DFT results

When the band of the Si-O stretch of OH bonded to Si (one mode per cell) at the reacting site after the step Hf-O-H* + Hf(NMe2)4 → Hf-O-Hf(NMe2)3* + HNMe2 (earlier: HfCl4 binds at O-H and loses Cl as HCl, then H2O replaces the grafted group's Cl with OH, releasing HCl (three times)) on (101) surface of α-cristobalite SiO2 with 4.9 Q³ silanols/nm² (lateral cell size 1.6 nm²) is calculated with rev-vdW-DF2 (remark: the product may have lower forms), the average bond length for the stretching mode is 1.613 Å.
We ran rev-vdW-DF2 on the band of the symmetric C-H stretch of CH3 bonded to N (3 modes per cell) at the reacting site after the step N-H* + Hf(NEtMe)4 → N-Hf(NEtMe)3* + HNEtMe on Si(100)-(2×1) surface made up of H–Si–Si–NH2 dimers with all NH2 groups on one side of the row (lateral cell size 1.2 nm²) (remark: the product may have lower forms) and found that its average bond length for the stretching mode is 1.111 Å.
We ran PBEsol on the band of the symmetric Hf-N stretch of NH2 bonded to Hf (one mode per cell) at the reacting site after the step N-H* + N-Hf(NH2)3* → (N)2Hf(NH2)2* + NH3 (earlier: HfCl4 binds at N-H and loses Cl as HCl, then NH3 replaces the grafted group's Cl with NH2, releasing HCl (three times)) on AlN(10-10), with one NH2 on each top Al and one H on each top N (0.9 nm² cell) (remark: the product may have lower forms) and found that its average bond length for the stretching mode is 2.068 Å.
We ran PBEsol on the band of the antisymmetric Ru-C stretch of CH bonded to two C and Ru (the lower in wavenumber of 2 such; one mode per cell) at the reacting site after the step Ru(EtCp)2 → C14H17Ru* + H* (Ru(EtCp)2 dissociates at a C-H bond of an ethyl's CH3) on bare Ir(111) (1.0 nm² cell) (remark: the product may have lower forms) and found that its average bond length for the stretching mode is 2.164 Å.